First-principles data

Task: estimate the DFT-r2SCAN result for CaPd6Ag [P63/mmc].
Answer: atomic volume 16 Å^3/atom

Task: estimate the DFT-PBEsol result for Ni2Ga2Al [P-3m1].
Answer: density 7.01 g cm⁻³, E_compound − E_competing phases -7 meV atom⁻¹ and DOS(E_F) 0.27 per eV per atom

Q: What does DFT-r2SCAN give for V₅TcNi₂ [P4̄m2, No. 115]?
A: The compression modulus is 228 GPa.

Task: estimate the DFT-r2SCAN result for KCa₂Ta₃O₁₀ [P2₁/m, No. 11].
Answer: density 6.13 g cm⁻³, E_compound − E_competing phases 20 meV atom⁻¹ and cohesive energy 6.76 eV per atom

Task: estimate the r²SCAN+rVV10 result for RaHfN₂ [R3̄m, No. 166].
Answer: shear modulus of elasticity 98 GPa and elastic modulus 241 GPa

Task: estimate the RPBE result for the (010) face of Li₂Ca₉Sn₃O₄ [Cmmm, No. 65].
Answer: RPBE adsorption energy of N 0.20 eV

Q: What does DFT-r2SCAN give for TlGa2AlAs4 [I-4]?
A: The theoretical VBM–CBM gap is 0.6 eV.

Q: What does DFT-r2SCAN give for ZrRuPo [F4̄3m, No. 216]?
A: The atomic volume is 22 Å^3/atom.

Q: What does DFT-HSE06 give for HgZn₂BeO₄ [Pmn2₁, No. 31]?
A: The atomic volume is 11 Å^3/atom.

Task: estimate the DFT-r2SCAN result for Zr₂N₂Po [I4/mmm, No. 139].
Answer: total magnetic moment per atom 0.0 Bohr magnetons per atom

Q: What does r²SCAN+rVV10 give for NaTaTe2 [P21/m]?
A: The minimum swap energy ΔE_swap over pairs of unlike atoms is 3.49 eV.

Task: estimate the DFT-r2SCAN result for the (010) face of Al₃₉HfN₄₀ [Cm, No. 8] (remark: may be polar).
Answer: γ_surf 2.3 J m⁻²

Q: What does DFT-r2SCAN give for GdMgBO₄ [Pnma, No. 62]?
A: The compression modulus is 127 GPa.

Q: What does r²SCAN+U+rVV10 give for Cu15O8 [C2/m] (remark: the magnetic order is undecided)?
A: The maximum on-site magnetic moment is 0.09 μB, the saturation magnetization is 0.03 T and the absolute DOS spin polarization at E_F is 64 %.

Q: What does G₀W₀@r²SCAN, before the exciton give for Al₅Si₄C₄N₅ [P3m1, No. 156]?
A: The theoretical G0W0 band gap without excitonic effects is 1.54 eV.

Task: estimate the r²SCAN+rVV10 result for NiRuTe₄ [P2₁/c, No. 14].
Answer: atomic volume 22 Å^3/atom